Relaxed structures from a DFT study of interstitial H near the interface of SiO2 on Si(001) (model 2)

They can include metastable forms and reference structures, such as a clean host or a free molecule. Learned potentials proposed many of the starting structures, and made any amorphous part.

A periodic cell (H7O84Si167, net moment 1 μB), relaxed in r2SCAN:
258
Lattice="12.1738 0 0 0 12.1738 0 0.0833 -0.0539 29.9199" pbc="T T T"
H 12.127 8.173 0.061
Si 9.074 6.94 0.216
Si 7.034 10.736 0.543
Si 4.107 5.235 0.671
O 7.856 7.925 0.666
Si 0.938 0.4 0.822
O 8.607 5.567 0.936
H 3.53 1.22 1.123
Si 10.066 3 1.103
O 3.859 6.786 1.059
Si 11.169 7.747 1.097
O 2.048 11.413 1.145
Si 4.916 1.748 1.224
Si 0.028 4.088 1.226
Si 10.914 11.634 1.265
Si 7.32 8.832 1.943
O 2.989 9.091 1.887
Si 6.152 0.042 2.216
Si 8.737 4.582 2.24
Si 1.137 2.326 2.303
Si 4.74 3.748 2.373
Si 3.542 7.64 2.416
Si 9.925 1.14 2.489
Si 12.059 6.06 2.468
Si 10.997 9.646 2.471
Si 2.517 10.555 2.456
Si 6.741 4.264 3.538
Si 5.59 7.99 3.507
Si 7.932 0.652 3.64
Si 9.034 9.18 3.624
Si 4.357 11.487 3.617
Si 2.961 2.996 3.684
Si 1.799 6.668 3.708
Si 10.277 5.451 3.826
Si 0.64 10.215 3.832
Si 11.651 1.804 3.88
Si 6.132 6.118 4.899
Si 3.681 1.155 4.978
Si 7.311 2.47 4.993
Si 9.641 7.342 5.048
Si 4.942 9.704 5.018
Si 8.494 10.985 5.021
Si 2.396 4.831 5.054
Si 0.053 12.098 5.133
Si 10.976 3.648 5.161
Si 1.225 8.422 5.172
Si 4.294 5.472 6.312
Si 1.899 0.555 6.421
Si 5.489 1.823 6.352
Si 9.115 3.027 6.428
Si 7.858 6.696 6.407
Si 11.503 7.88 6.435
Si 3.106 9.085 6.406
Si 6.707 10.351 6.407
Si 10.338 11.532 6.406
Si 0.621 4.264 6.488
Si 6.097 0.005 7.74
Si 4.886 3.653 7.719
Si 3.683 7.264 7.749
Si 9.742 1.187 7.763
Si 1.256 2.392 7.772
Si 8.504 4.866 7.767
Si 12.145 6.082 7.82
Si 7.282 8.523 7.771
Si 10.94 9.721 7.783
Si 2.487 10.912 7.777
Si 7.921 0.581 9.111
Si 11.59 1.771 9.116
Si 3.072 3.032 9.117
Si 6.692 4.244 9.129
Si 1.835 6.708 9.124
Si 5.467 7.912 9.136
Si 9.112 9.115 9.127
Si 0.624 10.325 9.115
Si 4.295 11.564 9.124
Si 10.322 5.455 9.157
Si 3.67 1.197 10.493
Si 7.291 2.385 10.47
Si 10.951 3.59 10.463
Si 2.447 4.868 10.458
Si 6.104 6.095 10.479
Si 9.731 7.312 10.493
Si 1.229 8.529 10.509
Si 4.873 9.751 10.496
Si 8.525 10.943 10.487
Si 12.198 12.127 10.51
Si 9.126 2.953 11.813
Si 0.607 4.242 11.788
Si 4.277 5.479 11.818
Si 6.7 10.365 11.845
Si 1.861 0.56 11.875
Si 5.485 1.785 11.87
Si 7.915 6.73 11.855
Si 11.549 7.935 11.857
Si 3.046 9.18 11.87
Si 10.359 11.505 11.863
Si 1.25 2.434 13.141
Si 8.517 4.822 13.083
Si 12.135 6.062 13.129
Si 3.699 7.332 13.145
Si 9.713 1.13 13.216
Si 4.901 3.651 13.174
Si 7.358 8.601 13.225
Si 10.97 9.726 13.313
Si 6.039 12.122 13.268
Si 2.432 10.941 13.35
Si 1.811 6.741 14.38
Si 11.598 1.798 14.457
Si 3.082 3.035 14.507
Si 6.754 4.252 14.503
Si 10.282 5.429 14.464
Si 5.524 7.956 14.517
Si 7.873 0.51 14.609
Si 9.14 9.168 14.712
Si 0.58 10.367 14.748
Si 4.272 11.491 14.753
Si 2.501 4.969 15.694
Si 7.397 2.443 15.848
Si 10.956 3.6 15.783
Si 6.378 6.18 15.781
Si 9.411 7.112 15.872
Si 1.113 8.365 15.933
Si 12.143 0.151 16.027
Si 3.666 1.273 15.963
Si 4.869 9.566 16.126
Si 8.485 10.978 16.178
O 7.881 6.636 16.422
Si 0.588 4.484 16.962
Si 4.329 6.09 17.085
Si 11.489 7.297 17.121
Si 5.568 1.968 17.192
Si 9.338 2.61 17.194
Si 3.147 8.259 17.237
Si 10.095 0.282 17.264
Si 1.795 0.913 17.348
O 12.117 5.864 17.61
Si 6.757 9.922 17.577
H 4.987 7.199 17.958
O 5.303 3.285 18.108
O 6.066 0.812 18.212
H 2.155 11.959 18.244
Si 1.458 3.005 18.515
O 11.402 8.146 18.498
O 9.125 3.394 18.648
Si 4.283 4.393 18.701
O 2.936 8.484 18.858
O 2.882 3.635 19.033
Si 6.03 11.597 19.025
O 9.905 10.174 19.2
O 8.925 7.821 19.398
Si 7.378 8.383 19.404
Si 10.484 11.669 19.424
Si 10.305 8.66 19.543
O 4.525 11.407 19.611
O 6.405 7.102 19.663
O 0.479 2.903 19.804
O 12.055 11.682 19.879
O 4.906 4.934 20.094
Si 8.894 3.225 20.248
O 7.051 11.708 20.284
O 7.886 1.99 20.492
Si 2.941 8.311 20.473
H 7.232 9.247 20.596
O 9.639 0.082 20.679
Si 5.409 6.344 20.701
O 2.324 0.041 20.811
Si 8.108 0.486 21.039
O 10.308 2.899 20.96
O 8.23 4.506 20.994
O 4.1 7.275 20.96
O 1.47 7.863 20.969
O 11.03 8.673 20.975
Si 3.647 11.277 20.959
Si 11.89 2.743 21.21
O 3.233 9.736 21.157
Si 0.75 12.101 21.194
Si 12.222 7.891 21.741
O 0.148 1.3 21.795
O 11.704 6.365 21.824
O 6.26 5.935 22.025
O 4.545 11.698 22.227
O 0.136 3.843 22.298
Si 7.34 4.758 22.342
O 0.672 10.966 22.316
H 7.923 0.383 22.489
O 6.63 3.359 22.775
Si 12.015 5.273 22.961
O 0.139 8.612 23.198
O 8.257 5.208 23.605
Si 12.236 10.189 23.577
O 1.16 5.779 23.724
Si 4.598 -0.015 23.77
O 4.971 1.549 23.762
O 10.722 10.727 23.796
O 10.827 5.27 24.038
Si 6.125 2.604 24.118
O 3.145 11.896 24.431
Si 9.434 4.762 24.63
O 5.713 11.366 24.614
O 9.545 3.146 24.728
O 8.214 10.624 24.768
O 7.33 1.808 24.87
O 0.969 10.475 24.895
O 3.251 5.203 25.013
O 5.627 6.33 24.973
O 6.336 8.856 24.958
Si 9.734 11.073 25.031
O 5.5 3.72 25.094
O 9.678 0.514 25.248
Si 1.667 5.388 25.193
Si 6.735 10.372 25.346
Si 8.842 1.888 25.457
Si 4.755 5.076 25.507
Si 2.395 10.959 25.506
O 0.991 3.96 25.607
Si 6.063 7.582 25.894
O 3.324 9.69 25.888
O 9.217 5.428 26.093
O 1.297 6.602 26.206
O 10.309 10.152 26.229
O 2.927 2.445 26.572
O 7.398 7.232 26.735
O 0.465 1.54 26.816
Si 1.389 2.897 26.771
O 4.871 7.892 26.942
O 2.163 11.736 26.902
O 8.79 2.222 27.035
O 6.679 10.527 26.977
O 4.733 5.141 27.124
H 3.635 2.641 27.195
Si 8.29 6.005 27.287
Si 3.743 8.981 27.293
O 12.03 8.488 27.5
Si 1.104 7.416 27.595
Si 11.135 9.857 27.575
Si 0.909 0.217 27.676
O 7.311 4.799 27.773
O 2.438 8.281 27.939
O 12.009 11.197 27.85
O 5.439 2.903 28.088
O 1.138 3.682 28.146
Si 5.776 4.496 28.162
O 5.515 0.282 28.268
O 4.428 10.042 28.323
Si 5.843 10.854 28.357
O 9.29 0.138 28.502
Si 8.886 1.707 28.547
O 9.167 6.574 28.531
O 0.927 6.267 28.742
O 10.014 9.771 28.768
Si 5.872 1.66 29.049
O 1.272 0.734 29.172
O 7.465 1.808 29.306
Si 1.314 4.773 29.303
O 9.887 2.634 29.412
O 5.495 5.116 29.619
Si 9.4 11.078 29.589
O 2.886 4.701 29.752

A periodic cell (H7O84Si167, charge +1), relaxed in r2SCAN:
258
Lattice="12.1738 0 0 0 12.1738 0 0.0833 -0.0539 29.9199" pbc="T T T"
H 12.13 8.18 0.063
Si 9.067 6.953 0.203
Si 7.025 10.752 0.536
Si 4.108 5.249 0.664
O 7.852 7.939 0.658
Si 0.934 0.408 0.814
O 8.602 5.582 0.93
H 3.532 1.229 1.114
Si 10.063 3.009 1.084
O 3.86 6.799 1.057
Si 11.163 7.755 1.09
O 2.042 11.422 1.144
Si 4.916 1.762 1.213
Si 0.026 4.098 1.217
Si 10.907 11.644 1.252
Si 7.315 8.845 1.934
O 2.983 9.099 1.889
Si 6.148 0.055 2.209
Si 8.733 4.588 2.224
Si 1.132 2.333 2.296
Si 4.735 3.757 2.368
Si 3.538 7.648 2.413
Si 9.921 1.15 2.479
Si 12.05 6.065 2.464
Si 10.991 9.656 2.461
Si 2.511 10.564 2.453
Si 6.738 4.266 3.53
Si 5.588 7.996 3.501
Si 7.931 0.656 3.632
Si 9.031 9.184 3.617
Si 4.353 11.495 3.61
Si 2.956 3.001 3.676
Si 1.793 6.672 3.702
Si 10.27 5.45 3.821
Si 0.633 10.22 3.827
Si 11.647 1.808 3.873
Si 6.128 6.119 4.889
Si 3.676 1.159 4.973
Si 7.307 2.47 4.986
Si 2.39 4.833 5.046
Si 9.637 7.344 5.041
Si 4.938 9.71 5.008
Si 8.491 10.988 5.016
Si 0.047 12.102 5.129
Si 10.968 3.646 5.16
Si 1.22 8.426 5.166
Si 5.487 1.819 6.346
Si 4.291 5.47 6.301
Si 1.895 0.556 6.417
Si 9.106 3.019 6.428
Si 7.854 6.694 6.399
Si 11.499 7.88 6.43
Si 3.105 9.087 6.397
Si 6.701 10.352 6.4
Si 10.334 11.531 6.404
Si 0.616 4.265 6.482
Si 6.09 0 7.74
Si 4.884 3.649 7.708
Si 3.679 7.261 7.737
Si 9.731 1.177 7.769
Si 1.252 2.395 7.766
Si 8.498 4.863 7.76
Si 12.142 6.082 7.816
Si 7.272 8.521 7.759
Si 10.939 9.719 7.781
Si 2.487 10.91 7.771
Si 7.908 0.563 9.123
Si 11.585 1.772 9.11
Si 3.075 3.024 9.108
Si 6.687 4.238 9.122
Si 10.316 5.45 9.149
Si 1.837 6.704 9.116
Si 5.461 7.903 9.128
Si 9.099 9.109 9.113
Si 0.63 10.321 9.111
Si 4.292 11.556 9.129
Si 2.454 4.86 10.445
Si 3.664 1.191 10.494
Si 7.284 2.381 10.469
Si 10.952 3.594 10.461
Si 6.094 6.086 10.473
Si 9.717 7.309 10.475
Si 1.232 8.521 10.505
Si 4.86 9.73 10.498
Si 8.512 10.913 10.501
Si 0.029 12.13 10.494
Si 9.124 2.938 11.808
Si 0.623 4.232 11.775
Si 4.277 5.468 11.82
Si 7.905 6.715 11.847
Si 11.534 7.934 11.826
Si 10.365 11.502 11.835
Si 1.856 0.555 11.878
Si 5.484 1.773 11.87
Si 3.043 9.164 11.889
Si 6.673 10.328 11.868
Si 1.254 2.431 13.148
Si 8.544 4.828 13.081
Si 12.146 6.069 13.078
Si 9.725 1.115 13.197
Si 4.889 3.641 13.178
Si 3.676 7.297 13.171
Si 7.357 8.55 13.266
Si 10.987 9.733 13.273
Si 6.032 12.106 13.268
Si 2.423 10.932 13.356
Si 10.341 5.398 14.435
Si 1.764 6.749 14.39
Si 11.596 1.779 14.452
Si 3.083 3.022 14.526
Si 6.775 4.145 14.502
Si 7.891 0.471 14.577
Si 5.455 7.966 14.593
Si 9.174 9.194 14.683
Si 0.57 10.346 14.75
Si 4.261 11.503 14.751
Si 6.68 6.218 15.536
Si 2.336 4.918 15.669
Si 10.9 3.547 15.788
Si 9.605 7.162 15.787
Si 7.402 2.352 15.863
Si 12.13 0.124 16.014
Si 3.643 1.261 15.989
Si 1.15 8.384 15.981
Si 4.878 9.618 16.17
Si 8.507 10.976 16.169
O 8.047 6.662 16.297
Si 0.507 4.389 16.986
Si 5.54 1.995 17.193
Si 9.314 2.567 17.209
Si 11.544 7.272 17.161
Si 10.102 0.263 17.27
Si 3.16 8.393 17.329
Si 1.769 0.841 17.354
Si 3.372 6.042 17.418
O 12.028 5.779 17.605
Si 6.766 10.004 17.573
O 5.361 3.461 17.894
H 2.154 11.868 18.216
O 5.959 0.938 18.35
H 2.187 6.112 18.357
Si 1.48 2.918 18.531
O 11.348 8.051 18.559
O 9.095 3.356 18.651
Si 4.263 4.345 18.693
O 2.981 8.763 18.921
O 2.986 3.378 19.001
Si 6.014 11.656 19.052
O 9.924 10.151 19.17
O 6.262 7.102 19.439
O 8.83 7.849 19.413
Si 7.275 8.388 19.36
Si 10.498 11.643 19.428
Si 10.246 8.631 19.568
O 4.538 11.352 19.647
O 0.537 2.912 19.843
O 12.071 11.679 19.863
O 4.916 4.889 20.063
Si 8.905 3.205 20.263
O 7.077 11.702 20.274
O 7.907 1.973 20.549
Si 2.943 8.387 20.509
Si 5.381 6.347 20.6
H 7.034 9.174 20.591
O 9.656 0.05 20.684
O 2.334 0.007 20.814
O 10.337 2.881 20.929
O 4.053 7.249 20.875
O 1.442 7.965 20.932
O 8.251 4.502 20.983
O 10.958 8.648 21.005
Si 3.675 11.276 21.014
Si 8.131 0.459 21.066
Si 11.911 2.733 21.23
Si 0.758 12.083 21.194
O 3.306 9.734 21.312
Si 12.205 7.905 21.732
O 0.162 1.282 21.798
O 11.764 6.354 21.776
O 6.304 6.011 21.896
O 4.583 11.783 22.237
O 0.121 3.831 22.329
Si 7.33 4.804 22.303
O 0.656 10.934 22.295
H 7.942 0.323 22.51
O 6.565 3.439 22.747
Si 12.02 5.286 22.952
O 0.115 8.604 23.199
O 8.233 5.246 23.577
Si 12.221 10.184 23.576
O 1.158 5.788 23.723
Si 4.6 0.041 23.792
O 4.952 1.61 23.793
O 10.713 10.738 23.787
O 10.802 5.333 23.994
Si 6.117 2.666 24.107
O 3.137 11.916 24.415
Si 9.421 4.809 24.602
O 5.713 11.425 24.64
O 9.555 3.194 24.708
O 7.345 1.866 24.813
O 8.207 10.659 24.773
O 0.965 10.485 24.88
O 3.243 5.206 25.016
O 5.599 6.378 24.957
O 6.32 8.9 24.953
Si 9.731 11.106 25.023
O 5.525 3.773 25.111
O 9.681 0.552 25.21
Si 1.66 5.402 25.195
Si 8.85 1.929 25.426
Si 6.729 10.409 25.354
Si 4.75 5.117 25.511
Si 2.389 10.978 25.493
O 0.972 3.979 25.608
Si 6.049 7.622 25.886
O 3.32 9.713 25.88
O 9.202 5.469 26.066
O 1.293 6.621 26.201
O 10.311 10.193 26.224
O 2.913 2.457 26.557
O 7.385 7.26 26.72
O 0.45 1.557 26.818
Si 1.377 2.911 26.766
O 4.866 7.925 26.944
O 2.152 11.757 26.886
O 8.787 2.24 27.009
O 6.676 10.548 26.986
O 4.73 5.184 27.128
H 3.624 2.656 27.177
Si 8.28 6.035 27.269
Si 3.732 9.009 27.29
O 12.019 8.504 27.493
Si 1.097 7.436 27.59
Si 11.13 9.877 27.57
Si 0.903 0.233 27.672
O 7.308 4.824 27.759
O 2.426 8.307 27.933
O 12.008 11.211 27.86
O 5.43 2.93 28.078
O 1.14 3.695 28.145
Si 5.774 4.522 28.154
O 5.506 0.306 28.263
O 4.412 10.072 28.321
Si 5.829 10.879 28.356
O 9.279 0.153 28.487
Si 8.882 1.725 28.522
O 9.157 6.595 28.518
O 0.925 6.285 28.737
O 10.003 9.786 28.759
Si 5.868 1.687 29.034
O 1.276 0.747 29.168
O 7.463 1.835 29.284
Si 1.314 4.791 29.295
O 9.887 2.643 29.395
O 5.499 5.128 29.619
Si 9.39 11.095 29.574
O 2.885 4.717 29.75

A periodic cell (H7O84Si167, charge +1), relaxed in r2SCAN:
258
Lattice="12.1738 0 0 0 12.1738 0 0.0833 -0.0539 29.9199" pbc="T T T"
H 12.112 8.183 0.051
Si 9.057 6.96 0.211
Si 7.021 10.754 0.542
Si 4.101 5.253 0.668
O 7.84 7.942 0.663
Si 0.927 0.412 0.814
O 8.591 5.582 0.923
H 3.511 1.235 1.121
Si 10.049 3.013 1.07
O 3.861 6.805 1.054
Si 11.156 7.76 1.089
O 2.037 11.426 1.138
Si 4.896 1.763 1.22
Si 0.013 4.098 1.21
Si 10.902 11.647 1.254
Si 7.305 8.848 1.942
O 2.978 9.104 1.882
Si 6.136 0.059 2.212
Si 8.725 4.592 2.222
Si 1.124 2.338 2.293
Si 4.728 3.763 2.37
Si 3.533 7.654 2.41
Si 2.504 10.568 2.45
Si 9.91 1.157 2.47
Si 12.046 6.069 2.457
Si 10.985 9.659 2.462
Si 6.731 4.275 3.53
Si 5.578 8.004 3.505
Si 7.922 0.666 3.63
Si 9.024 9.192 3.618
Si 4.344 11.499 3.613
Si 2.946 3.008 3.677
Si 1.787 6.678 3.698
Si 10.264 5.459 3.814
Si 0.628 10.226 3.824
Si 11.635 1.816 3.867
Si 6.122 6.129 4.892
Si 3.668 1.167 4.972
Si 7.3 2.481 4.987
Si 2.383 4.842 5.047
Si 9.631 7.351 5.039
Si 4.93 9.717 5.014
Si 8.484 10.998 5.014
Si 0.038 12.11 5.123
Si 10.963 3.658 5.153
Si 1.213 8.432 5.163
Si 5.479 1.832 6.346
Si 4.284 5.481 6.303
Si 1.884 0.566 6.413
Si 9.104 3.036 6.422
Si 7.849 6.705 6.401
Si 11.493 7.889 6.428
Si 3.094 9.096 6.4
Si 6.697 10.363 6.402
Si 10.327 11.543 6.4
Si 0.608 4.273 6.481
Si 6.088 0.014 7.736
Si 4.875 3.662 7.712
Si 3.673 7.273 7.741
Si 9.731 1.196 7.759
Si 1.242 2.401 7.767
Si 8.494 4.876 7.761
Si 12.135 6.091 7.814
Si 7.274 8.533 7.765
Si 10.93 9.73 7.777
Si 2.474 10.922 7.771
Si 7.913 0.586 9.109
Si 11.577 1.781 9.114
Si 3.061 3.04 9.111
Si 6.681 4.251 9.121
Si 1.827 6.715 9.117
Si 5.459 7.919 9.128
Si 9.103 9.121 9.124
Si 0.614 10.334 9.111
Si 4.284 11.574 9.118
Si 10.313 5.463 9.152
Si 3.661 1.207 10.489
Si 7.283 2.393 10.464
Si 10.939 3.601 10.462
Si 2.436 4.875 10.454
Si 6.094 6.101 10.472
Si 9.722 7.317 10.49
Si 1.219 8.535 10.502
Si 4.864 9.758 10.488
Si 8.521 10.948 10.488
Si 12.188 12.137 10.507
Si 9.112 2.962 11.812
Si 0.597 4.251 11.787
Si 4.269 5.483 11.812
Si 7.905 6.729 11.85
Si 6.69 10.369 11.84
Si 1.853 0.571 11.871
Si 5.479 1.795 11.864
Si 11.543 7.938 11.854
Si 3.037 9.186 11.862
Si 10.357 11.508 11.868
Si 1.242 2.444 13.141
Si 8.497 4.825 13.092
Si 12.12 6.068 13.133
Si 3.681 7.333 13.136
Si 9.709 1.139 13.211
Si 4.899 3.661 13.175
Si 7.348 8.601 13.215
Si 10.975 9.725 13.317
Si 2.422 10.946 13.34
Si 6.031 12.13 13.26
Si 1.799 6.738 14.384
Si 11.594 1.8 14.456
Si 3.08 3.038 14.501
Si 6.739 4.261 14.53
Si 10.265 5.428 14.468
Si 5.511 7.96 14.504
Si 7.867 0.519 14.596
Si 9.134 9.164 14.698
Si 4.259 11.504 14.738
Si 0.593 10.354 14.759
Si 2.526 4.973 15.703
Si 10.956 3.601 15.787
Si 6.369 6.207 15.802
Si 7.4 2.442 15.861
Si 9.404 7.117 15.869
Si 12.146 0.146 16.02
Si 3.656 1.278 15.96
Si 1.14 8.355 15.964
Si 4.85 9.577 16.102
Si 8.492 10.983 16.148
O 7.867 6.663 16.447
Si 0.587 4.493 16.963
Si 4.224 6.086 17.003
Si 11.478 7.298 17.132
Si 5.561 1.961 17.187
Si 9.347 2.591 17.202
Si 10.101 0.264 17.255
Si 3.182 8.263 17.276
Si 1.789 0.911 17.352
Si 6.739 9.967 17.523
O 12.117 5.867 17.62
O 5.277 3.309 18.096
O 6.015 0.855 18.281
H 2.158 11.969 18.259
Si 1.415 2.994 18.517
O 11.323 8.114 18.524
Si 4.187 4.389 18.564
O 9.121 3.345 18.674
O 2.984 8.553 18.89
Si 6.024 11.598 19.025
O 2.853 3.636 19.068
O 9.861 10.166 19.22
Si 7.273 8.389 19.302
O 8.818 7.836 19.412
Si 10.48 11.652 19.414
O 6.256 7.073 19.454
Si 10.225 8.643 19.558
O 4.534 11.355 19.63
O 0.452 2.912 19.815
O 12.052 11.656 19.866
O 4.897 4.868 20.121
Si 8.897 3.193 20.271
O 7.075 11.684 20.261
Si 2.909 8.338 20.488
H 6.995 9.152 20.543
O 7.865 1.984 20.56
O 9.65 0.103 20.663
H 5.073 4.138 20.744
Si 5.412 6.44 20.668
O 2.325 -0.006 20.809
O 4.034 7.21 20.931
O 1.425 7.918 20.941
Si 8.115 0.457 21.049
O 10.299 2.889 21.005
O 8.22 4.5 20.981
O 10.944 8.63 20.994
Si 3.663 11.255 20.985
Si 11.886 2.727 21.233
O 3.284 9.706 21.236
Si 0.746 12.069 21.185
Si 12.178 7.886 21.732
O 0.161 1.277 21.785
O 11.731 6.337 21.782
O 6.3 5.997 21.93
O 4.565 11.724 22.23
O 0.139 3.821 22.323
Si 7.349 4.787 22.327
O 0.653 10.928 22.296
H 7.928 0.309 22.493
O 6.469 3.461 22.691
Si 12.015 5.27 22.952
O 0.098 8.595 23.193
O 8.228 5.177 23.614
Si 12.213 10.176 23.574
O 4.943 1.585 23.74
O 1.151 5.79 23.716
Si 4.591 0.011 23.777
O 10.705 10.732 23.785
O 10.798 5.311 23.996
Si 6.087 2.656 24.076
O 3.132 11.905 24.412
Si 9.44 4.778 24.641
O 5.714 11.421 24.632
O 7.353 1.891 24.739
O 9.588 3.169 24.75
O 8.197 10.628 24.762
O 6.295 8.887 24.945
O 0.961 10.47 24.876
O 3.234 5.212 25
O 5.596 6.359 24.952
Si 9.716 11.084 25.021
O 5.495 3.755 25.081
O 9.65 0.529 25.212
Si 1.651 5.406 25.193
Si 8.831 1.911 25.427
Si 6.718 10.393 25.352
Si 4.735 5.103 25.508
Si 2.381 10.97 25.495
O 0.961 3.984 25.6
Si 6.037 7.608 25.883
O 3.316 9.708 25.882
O 9.209 5.462 26.084
O 1.287 6.627 26.193
O 10.298 10.174 26.219
O 2.917 2.488 26.515
O 7.381 7.253 26.705
O 0.45 1.559 26.81
Si 1.375 2.914 26.757
O 4.851 7.906 26.937
O 2.145 11.76 26.88
O 8.709 2.209 27.006
O 6.667 10.537 26.98
O 4.721 5.163 27.12
H 3.609 2.605 27.175
Si 8.271 6.034 27.279
Si 3.727 9 27.292
O 12.012 8.502 27.488
Si 1.087 7.434 27.589
Si 11.12 9.873 27.569
Si 0.893 0.233 27.668
O 7.296 4.821 27.752
O 11.997 11.211 27.839
O 2.418 8.303 27.933
O 5.43 2.917 28.075
O 1.152 3.692 28.138
Si 5.764 4.509 28.156
O 5.498 0.297 28.257
O 4.413 10.058 28.32
Si 5.829 10.871 28.361
O 9.272 0.15 28.485
Si 8.855 1.716 28.527
O 9.142 6.605 28.521
O 0.913 6.277 28.726
O 9.995 9.786 28.757
Si 5.852 1.674 29.044
O 1.265 0.746 29.161
O 7.446 1.816 29.306
Si 1.308 4.787 29.295
O 9.863 2.653 29.375
O 5.488 5.126 29.613
Si 9.384 11.095 29.58
O 2.878 4.726 29.749
